Computed values

| Formula | Space group | Theory | Theoretical band gap [eV] | experiment |
|---|---|---|---|---|
| Mo3S3Br | R-3 | hybrid DFT (HSE06) | 0.0 | band gap = 0 eV (PbMo6S8 type, a metal, no gap) |
| GeV2O6 | P-1 | GW (G₀W₀@HSE06) | 2.2 | - |
| YAm4O9 | Imm2 | hybrid DFT (HSE06) | 0.0 | - |
| LiSc3S4 | Cmmm | hybrid DFT (HSE06) | 0.0 | - |